Computed values

NiCuTe (P4/nmm) | r2SCAN | lattice constant a: 4.067 Å | lattice constant c: 5.785 Å | density: 8.672 g/cm³ | mean distance to the nearest neighbour: 2.559 Å | shortest distance between two atoms: 2.548 Å
cubic Fe7 Ga1 N2 (Fm-3m), V_N× defect, 40-atom host supercell | PBEsol+DMFT | largest lasting moment of a d shell in the paramagnet: 2.732 μB | largest instantaneous moment of a d shell: 2.900 μB
tetragonal Ag1 Mg2 Ni1 (P4/mmm), Zn_Ag defect, 1 of 8 replaced | SG4 | density of states within about 0.4 eV of the Fermi level: 0.422 states/eV per atom
cubic Ag1 In1 Zr6 (Pm-3), Ga_In defect, 1 of 4 replaced | SCAN+rVV10 (remark: doubtful: it includes the strain energy of another functional's geometry) | substitution energy: -0.12 eV
orthorhombic Ca2 Se4 Sn1 (0 1 0) surface (Pbam), 17.5 Å thick layer | HSEsol | electron affinity: 4.51 eV
rhombohedral As1 I6 Li2 Tl1 (R-3) | PBEsol | formation energy: -0.86 eV per atom
tetragonal Cd1 Hg1 S4 Zn2 (P-42m), Al_Zn defect, 1 of 8 replaced | r2SCAN | calculated widest gap near the Fermi level: 1.347 eV | calculated gap between filled and empty levels: 0.000 eV
monoclinic Pt4 S3 Se5 (Cm), nanosheet, 1-layer | r²SCAN+D3(BJ)-ATM | cleavage energy: 0.31 J/m²
rhombohedral MgHfO3 (magnesium hafnate) (R-3), (10-11) slab, 8.7 Å thick layer | HSE06 | electron affinity: 2.26 eV
orthorhombic Al1 Cu2 In1 O4 (Pmma), Cu_In× defect, 32-atom supercell, elemental reference states | r²SCAN+D4 | formation energy: 2.56 eV
orthorhombic Ba3 Ca1 Mg1 (Cmcm) | PBEsol | density of states within about 0.2 eV of the Fermi level: 1.564 states/eV per atom
NbPdZn2, (110) film, about 8 Å thick (on the ordered crystal's own axes), with Ti for the outermost Nb | PBEsol | mean distance to the nearest neighbour: 2.618 Å | height between the outermost atoms: 6.077 Å | distance from a replaced site to the nearest atom of the rest of the film: 2.692 Å
AlB2-type chromium diboride (10-11) surface (P6/mmm), 3.9 Å thick layer | PBEsol | mean distance to the nearest neighbour: 1.816 Å | distance between the film's outermost nuclei: 2.506 Å | shortest distance between two atoms: 1.676 Å
rhombohedral In1 N1 Zr2 (11-20) surface (R-3m), 4.9 Å thick layer | HSE12s | work function: 3.50 eV
orthorhombic Cd1 O5 Zn4 (Imm2), S_O defect (next to 2 Cd and 2 Zn), 1 of 15 replaced | HSE06 | lattice constant a: 3.315 Å | lattice constant b: 16.98 Å | lattice constant c: 4.645 Å | mean distance from the doped site to its 4 nearest neighbours: 2.366 Å | change in volume per atom: 3.056 %
rhombohedral Hf1 N5 V2 Zr2 (R-3m), v_Hf× defect, 40-atom host supercell | PBEsol+DMFT | largest lasting moment of a d shell in the paramagnet: 0.837 μB | largest instantaneous moment of a d shell: 1.903 μB
tetragonal Ga2 Ge1 Ir4 Si1 Sr4 (I4mm) | r2SCAN | density: 8.065 g/cm³ | mean distance to the nearest neighbour: 2.694 Å | lattice constant a: 6.048 Å | lattice constant c: 15.30 Å | mean distance from Ge to its 4 nearest neighbours: 2.497 Å | mean distance from Si to its 4 nearest neighbours: 2.391 Å
rhombohedral Co1 Ni1 Pt2 (R-3m) | EAM (force field) | bulk modulus: 222 GPa
orthorhombic Ga4 Pt1 Y1 (1 1 0) surface (Cmcm), 8.1 Å thick layer | r2SCAN | mean distance to the nearest neighbour: 2.610 Å | distance between the film's outermost nuclei: 7.164 Å | shortest distance between two atoms: 2.485 Å
rhombohedral As3 La8 P1 S4 (R-3m), Se_S defect (site 2 of 2), 1 of 8 replaced | r2SCAN | lattice constant a: 8.569 Å | lattice constant c: 20.86 Å | mean distance from the doped site to its 6 nearest neighbours: 3.066 Å | change in volume per atom: 0.704 %
NbNi2Zn3 (P4/mmm), Pt substituting for Ni, 1 in 8 | r2SCAN | substitution energy: -0.68 eV
tetragonal Hf5 Ru4 V1 (1 0 1) surface (P4/mmm), 12.6 Å thick layer | r2SCAN (remark: not the ground state; doubtful) | work function: 3.76 eV
monoclinic Te4 Ti1 Zr1 (P2/m) | optPBE-vdW | density of states within about 0.4 eV of the Fermi level: 0.468 states/eV per atom
cubic Co1 Ga1 Rh1 Zn1 (F-43m), V_Ga× defect, 32-atom supercell, elemental reference states | PBEsol (remark: doubtful) | formation energy: 3.50 eV
rhombohedral S7 Se1 Sn3 Ti1 (R3m) | HSE06 | calculated widest gap near the Fermi level: 1.218 eV | calculated gap between filled and empty levels: 1.218 eV
tetragonal Cl6 Mn1 Na1 Tl2 (I4/m), Sr_Na defect, 1 of 5 replaced | GAM | calculated widest gap near the Fermi level: 1.832 eV | calculated gap between filled and empty levels: 0.000 eV
hexagonal Mo1 Ni2 (P6/mmm), Co_Ni defect, 1 of 24 replaced | r2SCAN | density of states within about 0.4 eV of the Fermi level: 1.140 states/eV per atom
eta-carbide-type Ti3Cu3O | HSE06 | formation energy: -0.81 eV per atom
orthorhombic Se1 Te3 W2 (Pmc21), nanosheet, 1-layer | HSE06 (remark: doubtful) | electron affinity: 3.34 eV
HfTi7N8 (Cmmm) | r2SCAN | density of states within about 0.4 eV of the Fermi level: 0.415 states/eV per atom
tetragonal La1 P1 Pt2 Sn1 (1 1 0) surface (P4/nmm), 6.7 Å thick layer | PBEsol | surface energy: 1.12 J/m²
hexagonal La1 Ru1 Zn1 (P-62m) | HSE06 | density of states within about 0.2 eV of the Fermi level: 0.484 states/eV per atom